Computed values

SnBiAsTe (P3m1) | r2SCAN+rVV10 | heat of formation: -0.11 eV/atom
TlCrSe2 (P63/mmc) | r²SCAN | heat of formation: -0.72 eV/atom
RbSrAlF6 (F-43m) | r²SCAN | heat of formation: -3.79 eV/atom
Na5Li3Ti2S8 (C2/c) | r2SCANh | heat of formation: -1.54 eV/atom
Tb2CuGe4O12 (P-1) | r²SCAN | heat of formation: -2.29 eV/atom
LuNbN2 (P63/mmc) | r²SCAN | heat of formation: -1.74 eV/atom
NaNdFeWO6 (P21) | r2SCAN+U | heat of formation: -2.55 eV/atom
Tl5Zn2F13 (I4/mmm) | r²SCAN | heat of formation: -2.15 eV/atom
CoTi4Te4 (I4/m) | GGA-PBEsol | heat of formation: -0.66 eV/atom
Hf2Zr (Immm) | r²SCAN | heat of formation: 0.00 eV/atom
NaPtSi (P213) | r²SCAN | heat of formation: -0.51 eV/atom
CuCl2 (C2/c) | r2SCAN+rVV10 | heat of formation: -0.78 eV/atom; vs lab value: CuCl2 (C2/m): formation enthalpy -0.772 eV/atom (291 K)
Sr2Fe3O6Cl (P-421m) | r²SCAN | heat of formation: -2.21 eV/atom
CaFe2O4 (P-1) | r2SCAN+U | heat of formation: -2.14 eV/atom; vs lab value: CaFe2O4 (Pnma): formation enthalpy -363.37 kcal/mol (298 K)
AsF3 (P213) | r2SCAN+D4 | heat of formation: -2.25 eV/atom
BiPt2ScO8 (C2/m) | r²SCAN | heat of formation: -1.32 eV/atom